Simulation summary

WC-type NbN (space group P-6m2) was studied in DFT-r2SCAN, where its N(E) within ~0.2 eV of EF equals 0.089 states/eV per atom.
Within HSE12, orthorhombic MgTiAg₄ intermetallic (space group #65) (-1.5% uniaxial strain along [100]) is found to have a N(E) within ~0.2 eV of EF of 0.265 states/eV per atom, an elastic strain energy of 2.138 meV atom⁻¹ and a uniaxial stress σ (positive in tension) of -2.580 GPa.
body-centered cubic Ag was studied in DFT-PBEsol, where its N(E) within ~0.2 eV of EF equals 0.280 states/eV per atom and its average Fermi velocity equals 13.72 10⁵ m/s.
Ba2PVN4 (space group P4mm) was studied in DFT-r2SCAN, where its N(E) within ~0.2 eV of EF equals 0.189 states/eV per atom, its spin polarization near EF equals 39.85 % and its maximum site-projected spin moment equals 1.021 μ_B.
tetragonal AuSi₂ (gold silicide) (space group #139) was studied in TM, where its N(E) within ~0.2 eV of EF equals 0.479 states/eV per atom and its average Fermi velocity equals 9.305 10⁵ m/s.
Cr6InSi (space group Pm-3) (+2% biaxial strain in the (001) plane) was studied in r2SCAN+rVV10, where its N(E) within ~0.2 eV of EF equals 0.671 states/eV per atom.
Within r2SCAN+rVV10, tetragonal NiAg₆ intermetallic (space group #139) is found to have a N(E) within ~0.2 eV of EF of 0.416 states/eV per atom.
hexagonal PtMn₇ intermetallic (space group #187) (on the lattice of PtNi7) was studied in DFT-PBEsol (remark: doubtful), where its N(E) within ~0.2 eV of EF equals 1.170 states/eV per atom and its maximum site-projected spin moment equals 0.945 μ_B.
Within vdW-DF3-opt2, Pt3Al (space group Pm-3m) (+1.6% biaxial strain in the (110) plane) is found to have a N(E) within ~0.2 eV of EF of 0.704 states/eV per atom, an average Fermi velocity of 3.827 10⁵ m/s, an elastic strain energy of 8.963 meV atom⁻¹ and a mean in-plane normal stress in the tension-positive convention of 6.067 GPa.
cubic TiPt₄Cu intermetallic (space group #216) was studied in WC, where its N(E) within ~0.2 eV of EF equals 0.564 states/eV per atom.
Within EV93, monoclinic HfVSeTe₃ (space group #6) (on the lattice of HfNbSeTe3) is found to have a N(E) within ~0.2 eV of EF of 0.426 states/eV per atom, a spin polarization near EF of 61.59 % and a maximum site-projected spin moment of 1.566 μ_B.
orthorhombic YSi₂ (yttrium silicide) (space group #63) was studied in AM05, where its N(E) within ~0.2 eV of EF equals 0.476 states/eV per atom.
orthorhombic PtAgCu₂ intermetallic (space group #25) was studied in r2SCAN+rVV10, where its N(E) within ~0.2 eV of EF equals 0.347 states/eV per atom.
tetragonal TaPd₆Zn intermetallic (space group #123) (at 9 GPa) was studied in DFT-PBEsol (remark: doubtful), where its N(E) within ~0.2 eV of EF equals 0.413 states/eV per atom.
tetragonal Ti₃TaCo₄ intermetallic (space group #123) was studied in DFT-r2SCAN, where its N(E) within ~0.2 eV of EF equals 1.091 states/eV per atom.
Within HLE17, monoclinic Ba₂SnIn intermetallic (space group #8) (-1.5% uniaxial strain along [100]) is found to have a N(E) within ~0.2 eV of EF of 0.696 states/eV per atom and an average Fermi velocity of 3.252 10⁵ m/s.
cubic Ta₇Ni intermetallic (space group #200) was studied in OFR2, where its N(E) within ~0.2 eV of EF equals 1.215 states/eV per atom.
orthorhombic La₂Pt₃Ag₃ intermetallic (space group #38) was studied in WC, where its N(E) within ~0.2 eV of EF equals 0.485 states/eV per atom.
Co2CuSn4 (space group C2/m) was studied in DFT-HSE06, where its N(E) within ~0.2 eV of EF equals 0.479 states/eV per atom.
Within OFR2, trigonal SnTi₂S₂Se₄ (space group #156) is found to have a N(E) within ~0.2 eV of EF of 0.130 states/eV per atom.
Hf2Ge (space group I4/mcm) (+0.8% biaxial strain in the (110) plane) was studied in HISS+SOC (remark: doubtful), where its N(E) within ~0.2 eV of EF equals 0.340 states/eV per atom.
Within DFT-r2SCAN, TiIrCuAl5 (space group P3m1) is found to have a N(E) within ~0.2 eV of EF of 0.343 states/eV per atom.
trigonal Ru₂AgCu₅ intermetallic (space group #156) (-3% uniaxial strain along [0001]) was studied in MS-B86bl, where its N(E) within ~0.2 eV of EF equals 0.764 states/eV per atom, its elastic strain energy equals 10.29 meV atom⁻¹ and its uniaxial stress σ (positive in tension) equals -7.535 GPa.
Within DFT-PBEsol, rhombohedral TiCo₂Al₂ intermetallic (space group #160) (-2% uniaxial strain along [0001]) is found to have a N(E) within ~0.2 eV of EF of 0.983 states/eV per atom, a spin polarization near EF of -20.32 %, a maximum site-projected spin moment of 0.665 μ_B, an elastic strain energy of 3.651 meV atom⁻¹ and a uniaxial stress σ (positive in tension) of -4.322 GPa.